Computed values

* Nb2AlC MAX phase (P63/mmc), Bi substituting for Nb, 1 in 16: rev-vdW-DF2 average DOS within approximately ±0.4 eV of the Fermi level 0.414 states/eV per atom
* (100) CaMnFeSi₂ surface (I4̄m2), 7.7 Å film: DFT-r2SCAN mean nearest-neighbour distance 2.470 angstrom, film thickness t from the outermost nuclear positions 6.071 angstrom, min. internuclear distance 2.289 angstrom
* LaSc₃Al₈ (P3m1), Nb substitutional on Sc (next to 12 Al, 1 La and 3 Sc), 1 in 9: DFT-HSE06 substitutional energy 0.71 eV
* Ba₂SnTiO₆ (Fm3̄m): rigid-ion Morse (force field) volume 13.4 Å³ per atom